DFT results

PET-OMAD-S (machine-learned potential) predicts that Tl5In3Te4 (P3m1) has a formation energy of -0.20 eV/atom.

PET-OMat-S (machine-learned potential) predicts that Pt2SnGeSe2 (P21) has a formation energy of -0.54 eV/atom.

r²SCAN predicts that Sc2Hf3Zr3N8 (Fmmm) has a formation energy of -2.08 eV/atom.

r²SCAN+SOC gives HfNb5Pd4Al6 (Amm2) (remark: doubtful: it includes the strain energy of another functional's geometry) a formation energy of -0.33 eV/atom.

PBEsol gives scandium indium gallium nitride (Sc2In3GaN6) (C2/m) a formation energy of -0.56 eV/atom.

LDA gives TaPtCuZn (F-43m) (remark: doubtful: it includes the strain energy of another functional's geometry) a formation energy of -0.29 eV/atom.

LDA gives VMo2 (C2/m) (remark: doubtful: it includes the strain energy of another functional's geometry) a formation energy of -0.11 eV/atom.

PBEsol predicts that intermetallic HfPdBi (P-62m) has a formation energy of -0.23 eV/atom.